Computed values

Within DFT (r2SCAN), intermetallic Fe₂CuAl₃ (P4/mmm) (under uniaxial strain of -1.5% in the [110] direction) is found to have a density of states within about 0.2 eV of the Fermi level of 0.648 states/eV per atom, a spin polarisation near the Fermi level of -20.24 %, a largest spin moment on one atom of 0.096 μB, an energy relative to the unstrained cell of 2.693 meV/atom and a uniaxial stress, positive in tension of -4.694 GPa. intermetallic TiVW₂ (Cmmm) was studied in DFT (r2SCAN), where its density of states within about 0.2 eV of the Fermi level equals 1.123 states/eV per atom, its mean Fermi velocity equals 3.685 10⁵ m/s, its Drude plasma energy (mean over directions) equals 6.351 eV and its resistivity times mean free path, ρλ (mean over directions) equals 6.368 10⁻¹⁶ Ω m². Within DFT (r2SCAN), L21 MnPd₂In (-0.75% (001) biaxial strain) is found to have a lowest optical phonon at the zone centre (negative if imaginary) of 108.5 cm⁻¹. Mg7S5SeTe (R3m) was studied in MACE-MPA-0 (machine-learned potential), where its shear modulus (Hill average) equals 40.51 GPa, its Young's modulus (Hill average) equals 100.9 GPa, its elastic constant C11 equals 117.5 GPa, its elastic constant C12 equals 40.47 GPa, its elastic constant C13 equals 38.13 GPa and its elastic constant C33 equals 127.5 GPa.